r²SCAN+rVV10 run on CsHoZnSe3 (Cmcm, No. 63), at a temperature of 300 K finished: lattice thermal conductivity κL in the a direction = 2.7 W/m-K, lattice thermal conductivity along the b axis = 0.70 W/m-K, c-axis lattice thermal conductivity = 1.5 W/m-K
DFT (r2SCAN) run on BaSi(PO4)2 (C2/m, No. 12) finished: specific heat capacity at constant volume cV (T = 298 K) = 0.521 kJ/(kg K)
r²SCAN+U run on MnP2O8 (C2/c, No. 15), at a temperature of 300 K finished: median mean free path Λ of thermal energy carriers = 39 nm, median speed of heat-carrying phonons = 3.5 km/s, median relaxation time τ of the heat carriers = 10 ps
DFT (r2SCAN) run on BaSnV2O8 (P-3) finished: specific heat capacity at constant volume cV (T = 298 K) = 0.456 kJ/(kg K)
r²SCAN+U and HSE06 run on cerium oxytelluride (I4/mmm, No. 139) finished: static dielectric constant κ = 30.6
DFT (r2SCAN) run on BaAg2TiS4 (I222) finished: strongest infrared line wavenumber = 392 cm-1, IIR of the strongest band = 1041 km/mol, ΣI_IR = 3176 km/mol, largest ωLO among the polar modes = 440 cm-1
r²SCAN+SOC run on LaOSe (Cmce, No. 64) (remark: The undoped crystal's own electrons and holes change the coefficient by 10 μV/K or more up to 10¹⁹ per cm³ at 900 K, and the second set's often at heavier doping and lower temperature too. Those values hang on the gap, and on giving electrons and holes the same relaxation time. r2SCAN usually makes a gap too narrow. HSE06 gives these bands a gap of 1.38 eV) finished: 600 K conductivity-to-relaxation-time ratio (undoped) = 0.0041 ×10¹⁸ per Ω m s, 900 K conductivity-to-relaxation-time ratio (undoped) = 0.12 ×10¹⁸ per Ω m s
r²SCAN+SOC run on TbAgPb (P63mc), electrons (remark: The undoped crystal's own electrons and holes change the coefficient by 10 μV/K or more up to 10²¹ per cm³ at 300 K, up to 10²¹ at 600 K and up to 10²¹ at 900 K, and the second set's often at heavier doping and lower temperature too. Those values hang on the overlap, and on giving electrons and holes the same relaxation time. r2SCAN can close a real gap. In the DFT code and without spin-orbit coupling, HSE06 gives these bands no gap) finished: Seebeck coefficient S at T = 900 K and doping concentration 1e+18 cm⁻³ = -33 μV K⁻¹, Seebeck coefficient S at T = 900 K and doping concentration 1e+19 cm⁻³ = -33 μV K⁻¹, Seebeck coefficient S at T = 900 K and doping concentration 1e+20 cm⁻³ = -35 μV K⁻¹, Seebeck coefficient S at T = 900 K and doping concentration 1e+21 cm⁻³ = -43 μV K⁻¹
r²SCAN+rVV10 run on ScPSe4 (C2/m) finished: vibrational contribution to the free energy at 50 K = 34 meV atom⁻¹, vibrational contribution to the free energy at 100 K = 29 meV atom⁻¹, vibrational contribution to the free energy at 200 K = 9 meV atom⁻¹, vibrational contribution to the free energy at 298 K = -22 meV atom⁻¹, vibrational contribution to the free energy at 600 K = -159 meV atom⁻¹, vibrational contribution to the free energy at 1000 K = -398 meV atom⁻¹
r²SCAN+rVV10 run on ordered CdSnSb0.5As1.5 (C2, No. 5) (remark: without LO-TO splitting) finished: top zone-centre optical mode = 226 cm-1
HSE06+SOC run on SrCuScSeS2 (Cmcm, No. 63) finished: intrinsic electron or hole concentration at 900 K = 2.5e+15 cm⁻³
DFT (r2SCAN) run on BaAu2GeS4 (C2221) finished: highest phonon frequency ω_max = 381 cm-1, highest longitudinal-optic mode frequency at the Brillouin zone centre = 381 cm-1, centroid of the phonon DOS = 179 cm-1, ΘD from the first moment of the phonon DOS = 344 K, maximum phonon gap width Δω_max = 72 cm-1, ZPE = 33.3 meV atom⁻¹
r²SCAN+SOC run on NaOH·H2O (Pbca, No. 61), p-type carriers (remark: The holes are so heavy that they may hop rather than move in bands, which the calculation assumes) finished: Seebeck coefficient S at T = 900 K and doping concentration 1e+18 cm⁻³ = 930 μV K⁻¹, Seebeck coefficient S at T = 900 K and doping concentration 1e+19 cm⁻³ = 731 μV K⁻¹, Seebeck coefficient S at T = 900 K and doping concentration 1e+20 cm⁻³ = 533 μV K⁻¹, Seebeck coefficient S at T = 900 K and doping concentration 1e+21 cm⁻³ = 334 μV K⁻¹
HSE06+SOC run on Ga5As3S3 (Pmm2, No. 25), n-type carriers finished: maximum power factor per unit relaxation time (PF/τ) at 300 K = 3.5 ×10¹⁰ W/(m K² s), maximum power factor per unit relaxation time (PF/τ) at 600 K = 12 ×10¹⁰ W/(m K² s), maximum power factor per unit relaxation time (PF/τ) at 900 K = 26 ×10¹⁰ W/(m K² s)
r²SCAN and r²SCAN+rVV10 run on sodium tetrafluoroantimonate(III) (P21/c, No. 14) finished: ε_inf = 2.46, lattice contribution to the static dielectric constant = 4.28, refractive index n = 1.57, birefringence δ = 0.087, below-gap reflectance = 0.049, optical polarizability = 6.88 Å³ per formula unit
DFT (PBEsol) run on MnCo8 (I4/mmm, No. 139) finished: a-axis resistivity at 300 K = 8.3 uOhm cm, resistivity ρc at T = 300 K = 7.7 uOhm cm